Task: estimate the r²SCAN on HSE06 geometries result for In on Si's site next to Te on Si's site in diamond cubic Si (Fd-3m) (charge 0, spin 1/2, about C3v symmetry, nucleus: Si with 4 Si at 2.35 to 2.36 Å, 3.63 Å from the atom with the most spin, mean of 6 alike) (remark: the cell is far too small for this state).
Answer: net spin on the atom (in its Voronoi cell) 0.011 electrons

Task: estimate the DD-PBE0 on HSE06 geometries result for a nearest-neighbor C_{O}–Cl_{O} pair in monoclinic O₂Zr (charge -2, spin 1/2, on the O site with 4 Zr at a mean 2.21 Å and the O site with 3 Zr at a mean 2.09 Å, about C1 symmetry, nucleus: Zr with 7 O at 2.02 to 2.31 Å, 3.27 Å from the atom with the most spin).
Answer: net spin on the atom (in its Voronoi cell) 0.021 electrons

Task: estimate the DD-PBE0 on HSE06 geometries result for a nearest-neighbor W_{Hf}–Oᵢ pair in baddeleyite-type HfO₂ (charge +1, spin 1/2, about C1 symmetry, nucleus: W with 7 O at 1.87 to 2.29 Å, part of the defect, 3.72 Å from the atom with the most spin) (remark: this charge is never the stable one).
Answer: net spin on the atom (in its Voronoi cell) 0.000 electrons

Q: What does PBEsol on HSE06 geometries give for a nearest-neighbor F_{O}–Y_{Zr} pair in HfO₄Zr (Pc, #7) (polar orthorhombic phase, Hf and Zr in alternate (001) planes, charge -1, spin 1/2, on the O site with 1 Hf and 2 Zr at a mean 2.11 Å, about C1 symmetry, nucleus: Hf with 7 O at 2.06 to 2.23 Å, 3.39 Å from the atom with the most spin) (remark: this charge is never the stable one)?
A: The net spin on the atom (in its Voronoi cell) is 0.026 electrons.

Q: What does r²SCAN on HSE06 geometries give for a nearest-neighbor F_{O}–F_{O} pair in θ-Al₂O₃ (charge -1, spin 1/2, on the O site with 3 Al at a mean 1.83 Å and the O site with 3 Al at a mean 1.79 Å, about C1 symmetry, nucleus: F with 3 Al at 1.96 to 2.02 Å and 1 F at 2.14 Å, part of the defect, 1.98 Å from the atom with the most spin)?
A: The net spin on the atom (in its Voronoi cell) is 0.028 electrons.

Q: What does r²SCAN on HSE06 geometries give for a Pt_{Si} center in beta-CSi (3C polytype, charge -1, spin 3/2, about Td symmetry, nucleus: C with 3 Si at 1.85 Å and 1 Pt at 2.07 Å, 2.07 Å from the atom with the most spin, mean of 4 alike)?
A: The net spin on the atom (in its Voronoi cell) is 0.261 electrons.

Task: estimate the r²SCAN on HSE06 geometries result for Al on C's site next to interstitial C in C (Fd-3m) (charge -2, spin 1/2, about Cs symmetry, nucleus: C with 3 C at 1.32 to 1.40 Å, part of the defect and with the most spin).
Answer: net spin on the atom (in its Voronoi cell) 0.657 electrons

Q: What does HSE06 give for a Tc_{Si} center in zinc-blende GeSi (an ordered alloy, charge 0, spin 1/2, about D2d symmetry, nucleus: Ge with 3 Si at 2.40 to 2.41 Å and 1 Tc at 2.42 Å, 2.42 Å from the atom with the most spin, mean of 4 alike)?
A: The net spin on the atom (in its Voronoi cell) is -0.025 electrons, the net s spin on the atom (in its PAW sphere) is -0.006 electrons, the net p spin on the atom (in its PAW sphere) is -0.027 electrons and the net d spin on the atom (in its PAW sphere) is 0.006 electrons.

Q: What does r²SCAN on HSE06 geometries give for a nearest-neighbor N_{O}–V_{Y} pair in C-type O₃Y₂ (charge -3, spin 1/2, on the Y site with 6 O at a mean 2.28 Å, about C1 symmetry, nucleus: Y with 5 O at 2.12 to 2.40 Å and 1 N at 2.31 Å, 2.31 Å from the atom with the most spin)?
A: The net spin on the atom (in its Voronoi cell) is 0.008 electrons.

Q: What does r²SCAN on HSE06 geometries give for a nearest-neighbor Ga_{Si}–Naᵢ pair in α-quartz O₂Si (charge +1, spin 1/2, about C1 symmetry, nucleus: Si with 4 O at 1.59 to 1.70 Å, 1.7 Å from the atom with the most spin) (remark: HSE06, which gave the structure, may spread the hole too far)?
A: The net spin on the atom (in its Voronoi cell) is -0.013 electrons.

Q: What does r²SCAN on HSE06 geometries give for vanadium (V, which isn't a vacancy) on Si's site in β-Si3N4 (P63/m) (charge 0, spin 1/2, about Cs symmetry, nucleus: Si with 4 N at 1.71 to 1.74 Å, 2.96 Å from the atom with the most spin, mean of 2 alike)?
A: The net spin on the atom (in its Voronoi cell) is 0.007 electrons.

Task: estimate the PBEsol on HSE06 geometries result for a Co_{Mg} center in cubic MgO (Fm-3m, #225) (charge +2, spin 1/2, about D3d symmetry, nucleus: Mg with 6 O at 2.07 to 2.13 Å, 2.99 Å from the atom with the most spin, mean of 12 alike) (remark: a mean over unlike nuclei or directions; another electronic state than HSE06's).
Answer: net spin on the atom (in its Voronoi cell) 0.001 electrons